## alpha-quartz silica, Ge-F pair (Ge_Si–F_O), in its lowest form at each charge
r2SCAN meta-GGA results
remark: not checked against measurements
relaxation volume in charge state 0: 19.1 Å3

## alpha-aluminum oxide, Hf-C pair (Hf_Al–C_O), in its lowest form at each charge
HSE06 hybrid DFT results
remark: not checked against measurements
Ω_rel for q = -1 with E_F at the valence-band maximum: 17.4 Å3
defect relaxation volume in charge state -1 at E_F = E_CBM: 9.2 Å3
dΔE_f/dε for (001) in-plane biaxial strain (positive in tension), q = -1, ε_F = 0 at the VBM: -564 meV/%
lowest slope of formation energy vs. tensile strain among defect orientations, uniaxial stress along [100], charge -1, Fermi level at the valence band maximum: -202 meV/%
strain coefficient of the formation energy (tension positive) for uniaxial loading along [100] with free lateral relaxation, most positive over orientations, charge -1, Fermi level at E_V: -193 meV/%

## 4H-silicon carbide [No. 186], Ti-P pair (Ti_Si–P_Si), in its lowest form at each charge
HSE06 hybrid DFT results
remark: not checked against measurements
relaxation volume in charge state 0: 4.5 Å3
slope of the defect formation energy versus biaxial strain in the (001) plane (tensile positive) for charge state 0: -175 meV/%
dE_f/dε for uniaxial stress ∥ [100] (ε > 0 in tension, q = 0, min. over orientations): -103 meV/%
maximum ∂E_form/∂ε over orientations, uniaxial tension along [100] with lateral relaxation, charge state 0: -48 meV/%

## cubic yttria [No. 206], vacancy-Ge pair (v_Y–Ge_Y), in its lowest form at each charge
HSE06 hybrid DFT results
remark: not checked against measurements
Ω_rel for q = -2 with E_F at the valence-band maximum: 5.3 Å3
defect relaxation volume in charge state -2 at E_F = E_CBM: -4.0 Å3
lowest (most negative or least positive) strain derivative of the formation energy among defect orientations, (001) biaxial tension, charge state -2, Fermi level at the valence band maximum: -126 meV/%
maximum dE_f/dε over defect orientations for biaxial tensile strain in the (001) plane, q = -2, E_F at the VBM: 2 meV/%
lowest slope of formation energy vs. tensile strain among defect orientations, uniaxial stress along [110], charge -2, Fermi level at the valence band maximum: -142 meV/%
strain coefficient of the formation energy (tension positive) for uniaxial loading along [110] with free lateral relaxation, most positive over orientations, charge -2, Fermi level at E_V: 93 meV/%

## diamond-cubic germanium, As-As pair (As_Ge–As_Ge), in its lowest form at each charge
r2SCAN meta-GGA results
relaxation volume in charge state 0: 6.4 Å3
slope of the defect formation energy versus biaxial strain in the (001) plane (tensile positive) for charge state 0: -37 meV/%
dE_f/dε for uniaxial stress ∥ [110] (ε > 0 in tension, q = 0, min. over orientations): -41 meV/%
maximum ∂E_form/∂ε over orientations, uniaxial tension along [110] with lateral relaxation, charge state 0: 5 meV/%

## m-hafnia, S-In pair (S_O–In_Hf), in its lowest form at each charge
r2SCAN meta-GGA results
remark: not checked against measurements
Ω_rel for q = -1 with E_F at the valence-band maximum: 9.2 Å3
defect relaxation volume in charge state -1 at E_F = E_CBM: 8.3 Å3
dΔE_f/dε for (001) in-plane biaxial strain (positive in tension), q = -1, ε_F = 0 at the VBM: -309 meV/%
∂E_form/∂ε for [100] uniaxial loading with free lateral relaxation, tensile strain positive, charge -1, Fermi energy at the VBM: -75 meV/%